| formula | symmetry | system | functional | remark | result |
|---|---|---|---|---|---|
| Ba3Ge2N2 | P21/m | - | HSE06+SOC | - | intrinsic carrier conc. (T = 300 K) 3.3e+21 per cm³; intrinsic carrier conc. (T = 600 K) 3.3e+21 per cm³; intrinsic carrier conc. (T = 900 K) 3.3e+21 per cm³ |
| cubic ordered Ga0.25Al0.75N | P-43m | - | r²SCAN | - | centroid of the Ga-projected phonon DOS 245 cm-1; centroid of the Al-projected phonon DOS 437 cm-1; centroid of the N-projected phonon DOS 619 cm-1 |
| cubic Sc2GeSe4 | Fd-3m | - | r²SCAN+rVV10 and r²SCAN | - | frequency of the strongest IR mode 204 cm-1; absolute infrared intensity of the most intense band 2451 km/mol; infrared intensity sum 3843 km/mol; highest polar LO phonon frequency 284 cm-1 |
| orthorhombic In(SeO3)Cl | Pbca | - | r²SCAN+rVV10 | - | centroid of the In-projected phonon DOS 154 cm-1; centroid of the Se-projected phonon DOS 263 cm-1; centroid of the Cl-projected phonon DOS 178 cm-1; centroid of the O-projected phonon DOS 429 cm-1 |
| tetragonal ZnBeTe2 | P-4m2 | - | r²SCAN+rVV10 | - | Zn c-axis RMS displacement at 298 K 0.107 angstrom; 298 K rms displacement ⟨u_⊥c²⟩^(1/2) of zinc atoms 0.111 angstrom; Be c-axis RMS displacement at 298 K 0.110 angstrom; 298 K rms displacement ⟨u_⊥c²⟩^(1/2) of beryllium atoms 0.109 angstrom; Te c-axis RMS displacement at 298 K 0.093 angstrom; 298 K rms displacement ⟨u_⊥c²⟩^(1/2) of tellurium atoms 0.093 angstrom |
| elpasolite-type (NH4)2NaGaF6 | - | electron transport | HSE06+SOC | - | highest power factor normalised by the relaxation time at 300 K 3.1 ×10¹⁰ W/(m K² s); highest power factor normalised by the relaxation time at 600 K 8.6 ×10¹⁰ W/(m K² s); highest power factor normalised by the relaxation time at 900 K 16 ×10¹⁰ W/(m K² s) |
| AgIn5Se8 | P-42m | - | r²SCAN+SOC | The undoped crystal's own electrons and holes change the coefficient by 10 μV/K or more up to 10¹⁸ per cm³ at 600 K and up to 10¹⁹ at 900 K, and the second set's often at heavier doping and lower temperature too. Those values, of which some even have their sign reversed, hang on the gap, and on giving electrons and holes the same relaxation time. r2SCAN usually makes a gap too narrow. HSE06 gives these bands a gap of 1.19 eV | Seebeck coefficient along a at zero doping and T = 600 K -347 μV/K; Seebeck coefficient along a at zero doping and T = 900 K -221 μV/K; intrinsic Seebeck coefficient along the c axis at 600 K -543 μV/K; intrinsic Seebeck coefficient along the c axis at 900 K -370 μV/K |
| monoclinic MgZn2O3 | Cc | electron transport | r²SCAN+SOC | - | absolute Seebeck coefficient S(T = 900 K) at doping level N = 1e+18 cm⁻³ -473 μV/K; absolute Seebeck coefficient S(T = 900 K) at doping level N = 1e+19 cm⁻³ -278 μV/K; absolute Seebeck coefficient S(T = 900 K) at doping level N = 1e+20 cm⁻³ -112 μV/K |
| α-titanium | P6_3/mmc | temperature: 300 K | r²SCAN | - | wavenumber below which vibrational modes carry 50% of the heat current 152 cm-1; wavenumber below which vibrational modes carry 90% of the heat current 216 cm-1 |
| monoclinic Ca2HoTaO6 | P2_1/c | - | r²SCAN | - | pressure dependence ∂νi/∂P of the highest-frequency vibration 4.7 cm-1/GPa; Grüneisen parameter of the highest-frequency mode 0.92; lowest Grüneisen parameter among modes from 50 cm-1 upward 0.1; B 157 GPa |
| orthorhombic GeRuSe | Pmn2_1 | electron transport | HSE06+SOC | - | absolute Seebeck coefficient S(T = 900 K) at doping level N = 1e+18 cm⁻³ -593 μV/K; absolute Seebeck coefficient S(T = 900 K) at doping level N = 1e+19 cm⁻³ -473 μV/K; absolute Seebeck coefficient S(T = 900 K) at doping level N = 1e+20 cm⁻³ -282 μV/K; absolute Seebeck coefficient S(T = 900 K) at doping level N = 1e+21 cm⁻³ -122 μV/K |
| tetragonal BaGe2P2 | P4_2mc | - | r²SCAN+SOC | The undoped crystal's own electrons and holes change the coefficient by 10 μV/K or more up to 10¹⁸ per cm³ at 900 K, and the second set's often at heavier doping and lower temperature too. Those values hang on the gap, and on giving electrons and holes the same relaxation time. r2SCAN usually makes a gap too narrow. HSE06 gives these bands a gap of 1.25 eV | intrinsic S at 600 K -74 μV/K; intrinsic S at 900 K -93 μV/K |